Simulation summary

With harmonic transition-state theory on RPBE//rev-vdW-DF2, we obtain for the reaction Ru(C2H5)Cp(CO)2* → Ru(C2H5)Cp(CO)* + CO* on Ru(0001) precovered with 7.5 CO per nm² (cell cross-section 1.59 nm^2) (remark: may be too fast, as any rise to the separated fragments isn't counted; the reactant is unbound in this method, so this means little) a log10 k_fwd (s⁻¹) at 200 °C of 9.2, a log10 k_fwd (s⁻¹) at 300 °C of 9.9 and a log10 k_fwd (s⁻¹) at 400 °C of 10.4.

With harmonic transition-state theory on RPBE//rev-vdW-DF2, we obtain for the conversion of adsorbed Ir(acac)3 into adsorbed Ir(CH3C(O)CC(CH3)O)(acac)2 plus adsorbed H on Ir(111) covered beforehand with 23.0 B per nm² (1.61 nm² cell, acac: acetylacetonate) (remark: the layer has a lower arrangement that the search missed; the barrier may be too high, as the path starts above the reactants' lowest state; the search may have missed a lower arrangement of the layer; may be too fast, as any rise to the separated fragments isn't counted) a log10 k_fwd (s⁻¹) at 200 °C of -13.6, a log10 k_fwd (s⁻¹) at 300 °C of -9.2, a log10 k_fwd (s⁻¹) at 400 °C of -6.0 and a log10 of the probability of reaction per surface impingement from the gas at 300 °C of -27.7.

Calculations on the reaction Rh(EtCp)(CO)2* → Rh(cyclo[C(CHCH3)CHCHCHCH])(CO)2* + H* on Rh(111) precovered with 1.3 (EtCp) per nm² (cell cross-section 1.57 nm^2) with harmonic transition-state theory on rev-vdW-DF2 (remark: this method missed its lab check on clean surfaces' barriers; may be too fast, as any rise to the separated fragments isn't counted) yield a log10 k_fwd (s⁻¹) at 200 °C of 7.8, a log10 k_fwd (s⁻¹) at 300 °C of 8.6, a log10 k_fwd (s⁻¹) at 400 °C of 9.2 and a common logarithm of the reaction probability per surface collision from the gas phase at 300 °C, layer blocking not included of 0.0.

Calculations on the surface reaction CH3CH2OH_ads → CH3CHOH_ads + H_ads on Mo(110) with 5.3 × 10¹⁴ cm⁻² of preadsorbed I (cell cross-section 1.12 nm^2) with harmonic transition-state theory on rev-vdW-DF2 (remark: this method missed its lab check on clean surfaces' barriers; the layer rearranges into a higher form than its reference, and a lower one may exist; the barrier may be too high, as the path starts above the reactants' lowest state) yield a log10 k_fwd (s⁻¹) at 200 °C of 2.9, a log10 k_fwd (s⁻¹) at 300 °C of 4.5, a log10 k_fwd (s⁻¹) at 400 °C of 5.7 and a log10 of the reverse rate constant in s⁻¹ at 300 °C, per site at unit coverages of 7.5.